Compound, Symmetry, Theory, Result, expt.
LaFeCoP2, I-4m2, hybrid DFT (HSE06), single-crystal elastic constant C33 169.0 GPa; single-crystal elastic constant C44 95.68 GPa; Poisson's ratio (Hill) 0.218; longitudinal sound speed in the polycrystalline material 6.330 km s⁻¹; aggregate shear-wave velocity VS 3.801 km s⁻¹; Debye temperature ΘD from the average sound velocity 503.5 K, -
Co2P2SeS, #4, DFT (r2SCAN), "orientationally averaged electronic relative permittivity εr,∞ 18.13; orientationally averaged refractive index in the long-wavelength limit 4.258", -
indium monosulfide, #225, r2SCAN+D3(BJ), density ρ 5.541 g/cc; mean distance to the closest neighbouring atom 2.802 Å; lattice parameter along the a axis 5.605 Å; minimum nearest-neighbour distance for In 2.802 Å, InS (Pnnm): density = 5.18 g/cm³
Ga2AlP2As, I-4m2, DFT (r2SCAN), directionally averaged hole effective mass (harmonic mean) 0.249 m_e, -